At the LDA level, BaSrSnTiO6 (Pmm2) shows a crystallographic density D_x of 6.387 g cm⁻³, a mean NN distance of 2.098 angstrom, a unit-cell parameter a of 5.603 angstrom, a b lattice parameter of 5.627 angstrom, a lattice parameter c of 4.020 angstrom and an average of the 6 shortest interatomic distances from the Sn site of 2.030 angstrom.